Calculated properties

According to a dielectric-dependent hybrid + SOC, the interface of La₀.₅Y₀.₅Al₀.₂₅Ga₀.₇₅O₃ with LaAlO₃ on LaAlO₃(001) (remark: this method failed a lab check: barrier for electrons) has a ΔE_c (LaAlO₃ relative to La₀.₅Y₀.₅Al₀.₂₅Ga₀.₇₅O₃) of -0.957 eV.

At the DFT-r2SCAN level, trigonal GaGeO₃ (space group P3̄1m) shows a theoretical density of 5.08 g/cm^3, an energy above the convex hull of competing phases of 44 meV per atom and an atomisation energy per atom of 4.87 eV atom⁻¹.

At the r²SCAN+rVV10 level, the fcc Pd(100)/defect chalcopyrite ZnIn₂Te₄(001) interface, fit 2 (remark: this method failed a lab check: work of separation) shows an ideal work of separation (W_sep) of 2.20 J/m^2.

At the r²SCAN+rVV10 level, the cubic ScSe(100)/perovskite GdGaO₃(001) interface shows a shortest interfacial contact distance of 1.92 angstrom and an interface dipole of -0.0306 eV.

According to HSE06 + SOC, the interface of In₀.₄₃₇₅Ga₀.₅₆₂₅As₀.₆₂₅Sb₀.₃₇₅ with InAsP (P content 68.75%) on InAs(001) has a ΔE_c (InAs₀.₃₁₂₅P₀.₆₈₇₅ relative to In₀.₄₃₇₅Ga₀.₅₆₂₅As₀.₆₂₅Sb₀.₃₇₅) of 0.0370 eV, a ΔE_v (In₀.₄₃₇₅Ga₀.₅₆₂₅As₀.₆₂₅Sb₀.₃₇₅ relative to InAs₀.₃₁₂₅P₀.₆₈₇₅) of 0.494 eV, a computed band gap E_g of In₀.₄₃₇₅Ga₀.₅₆₂₅As₀.₆₂₅Sb₀.₃₇₅ of 0.239 eV and a computed band gap E_g of InAs₀.₃₁₂₅P₀.₆₈₇₅ of 0.770 eV.

According to r²SCAN+rVV10 with HSE06 band edges, cubic ScPtSb(110)/cubic Xe(110) has a ΔE_v (ScPtSb relative to Xe) of 5.08 eV and a ΔE_c (ScPtSb relative to Xe) of -1.11 eV.

According to r²SCAN+rVV10 with HSE06 band edges, orthorhombic InPO₄(011)/stannite Ag₂ZnSnS₄(001) has a ΔE_v (InPO₄ relative to Ag₂ZnSnS₄) of -3.04 eV and a ΔE_c (InPO₄ relative to Ag₂ZnSnS₄) of 0.161 eV.

At the r²SCAN+rVV10 level, the rhombohedral RbLaO₂(101̄1)/trigonal Pr₂O₂S(0001) interface, fit 2 shows an ideal work of separation (W_sep) of 0.805 J/m^2, a shortest interfacial contact distance of 2.36 angstrom and an interface dipole of -2.23 eV.